DFT results

At the r2SCAN meta-GGA level, Zr2V2C3 in R3m shows a calculated VBM–CBM gap of 0.00 eV.
At the r²SCAN+rVV10 level, TaVPd in P4mm shows a calculated VBM–CBM gap of 0.00 eV.
According to HSE06 hybrid DFT, AsNa6PS8 in Pm ([001] axis strained uniaxially by -1%) has a calculated VBM–CBM gap of 3.46 eV.
At the HSE06 hybrid DFT level, Pd3Se4 in C2/m ([100] axis strained uniaxially by -0.5%) shows a calculated VBM–CBM gap of 0.00 eV.